According to LDA, the orthorhombic GaIn₂P₃(100) surface (Imm2) (4.0 Å film) has an EA of 3.93 eV.